Calculated properties

| Compound | Space group | Case | Theory | Remark | Calculated energy gap [eV] | expt. |
|---|---|---|---|---|---|---|
| Rb2PdF3Cl | Amm2 | (110) facet, 7.1 Å film | HISS | - | 5.12 | - |
| Cs2CaF4 | I4/mmm | (001) surface, 7.4 Å film | HSEsol | - | 6.82 | - |
| Po6Bi4As2Se3 | C2/m | - | HSE06+D3(BJ) | - | 0.27 | - |
| Co2Ga2Ge | P-3m1 | (10-10) facet, 13.7 Å film | DFT-PBEsol | - | 0.00 | - |
| SrPtH4 | Immm | (001) facet, 3.5 Å film | HSEsol | - | 2.57 | - |
| Nb4AlB | P4/mcc | - | HSE12 | - | 0.00 | - |
| Ca3RhIn3Ge2 | P-62m | (10-10) facet, 6.3 Å film | DFT-HSE06 | - | 0.00 | - |
| Sc4O5 | I4/m | (001) facet, 4.3 Å film | DFT-HSE06 | - | 0.44 | - |
| GaAl4N5 | Immm | - | DFT-HSE06 | - | 4.61 | - |
| CoAg3Zn4 | P4/mmm | (110) surface, 10.1 Å film | DFT-HSE06 | - | 0.00 | - |
| Rb2HgGeSe4 | - | (001)-oriented slab, about 14 Å thick (on the ordered crystal's own axes), with Te for the outermost Se | N12 | doubtful: the cells may differ in a second way, such as a distortion that only some of them made, so their differences needn't come from the stated change | 0.75 | - |
| Cu4In2SnSb | Pm | - | HSEsol+SOC | - | 0.00 | - |
| CaZn2O3 | Immm | - | vdW-DF2 | - | 1.66 | - |
| LaSeCl | Pnma | - | DFT-HSE06 | - | 2.10 | - |
| anti-B-sesquioxide-type magnesium nitride | C2/m | (001) facet, 10.6 Å film | HISS | - | 1.02 | bulk Mg3N2 (anti-bixbyite, Ia-3): band gap 2.8 eV |
| Ga2NP | Pmc21 | (110) facet, 9.1 Å film | DFT-PBEsol | - | 1.37 | - |